Crystal; Space group; System; Theory; Remark; Result
bixbyite In2O3; Ia-3; Ni on In's site, charge +1, on the In site with 6 O at 2.18 Å, atom: O with 1 Ni at 1.94 Å and 3 In at 2.21 to 2.27 Å, 1.9 Å from the defect; r2SCAN ΔSCF; such values missed their lab check; "O 1s core-level shift (CLS) referenced to the ideal bulk crystal 0.32 eV; initial-state contribution to the O 1s core-level shift relative to the perfect crystal 0.81 eV; screening contribution to the O 1s binding-energy shift with respect to the pristine crystal -0.49 eV"
NH2/NH-terminated β-Si3N4(0001) (6.0 NH2 nm⁻², 6.0 NH nm⁻²); -; "band of the N-C stretch of CH3 bonded to N (mixed with the skeletal bend at N bonded to two C and Hf; the highest in wavenumber of 3 such; one mode per cell) at the reacting site after the step N-H* + Hf(NEtMe)4 → N-Hf(NEtMe)3* + HNEtMe, cell area 1.5 nm²"; PBEsol; the product may have lower forms; average length of the bonds undergoing the stretching vibration 1.446 Å